Calculated properties

Within the Bethe-Salpeter equation for an X-ray absorption spectrum (on r²SCAN's bands), monoclinic As₂Se₂S (space group C2/m, No. 12) is found to have a Bethe–Salpeter S 1s photoabsorption cross section at the lowest-energy peak of 0.35 Mb.
4H-tin disulfide was studied in the Bethe-Salpeter equation for an X-ray absorption spectrum (on r²SCAN's bands), where its Bethe–Salpeter S 1s photoabsorption cross section at the lowest-energy peak equals 0.26 Mb.
Within the Bethe-Salpeter equation for an X-ray absorption spectrum (on r²SCAN's bands), monoclinic KNdGeS₄ (space group P2₁, No. 4) (remark: at one of S's 4 sites) is found to have a Bethe–Salpeter S 1s photoabsorption cross section at the lowest-energy peak of 0.21 Mb.
Sc2SeS2 (space group Immm) was studied in the Bethe-Salpeter equation for an X-ray absorption spectrum (on r²SCAN's bands), where its Bethe–Salpeter S 1s photoabsorption cross section at the lowest-energy peak equals 0.19 Mb.